First-principles data

Q: What does HISS give for the point defect Hg_Ag in chalcopyrite silver aluminium telluride (1 in 8)?
A: The theoretical HOMO-LUMO gap is 0.000 eV.

Task: estimate the r²SCAN result for the point defect Cd_Al in AlTiNbO6 (Cc) (1 in 4).
Answer: theoretical HOMO-LUMO gap 1.396 eV

Q: What does GGA-PBEsol give for H substituting for O in Ni2SiO4 (Fd-3m) (12.5% H)?
A: The theoretical HOMO-LUMO gap is 0.233 eV.

Task: estimate the r²SCAN result for the point defect Si_Ga (site 3 of 4) in Ga2AlAsSb2 (Pm) (1 in 8).
Answer: theoretical HOMO-LUMO gap 0.000 eV

Q: What does LDA give for InGaAs2 (Pmm2)?
A: The theoretical HOMO-LUMO gap is 0.000 eV.

Task: estimate the HSE06+D3(BJ) result for CuAsF5 (C2/c) (remark: not the ground state).
Answer: theoretical HOMO-LUMO gap 4.290 eV and maximum site-projected spin moment 0.831 μ_B

Q: What does SCAN+rVV10 give for the point defect V_Sb[0] (site 3 of 3) in GaAl5As3Sb3 (Cm) (24-atom cell) (remark: doubtful: the moment doesn't fit the electron count, so bands are partly filled on this k-mesh)?
A: The theoretical HOMO-LUMO gap is 0.000 eV.

Task: estimate the GGA-PBEsol result for Na2LiTlCl6 (R3).
Answer: theoretical HOMO-LUMO gap 2.635 eV